DFT results

a-InGaZnO4, Zn atom (bonded to 4 O; 3.09 Å from the defect) at interstitial H (charge +1; as a hydroxyl; nearest metals Ga at 2.5 Å, Zn at 2.6 Å, Zn at 2.7 Å, In at 2.7 Å and Zn at 3.1 Å) by r2SCAN meta-GGA (remark: not checked against measurements; a learned potential made the glass; without the cell's charged background, about 0.2 eV higher per unit of positive charge; with the core hole its sign may differ) => initial-state contribution to the Zn 1s binding energy shift from the average over Zn atoms in the defect-free film 0.08 eV, defect-induced initial-state shift in the Zn 1s binding energy of the same atom 0.13 eV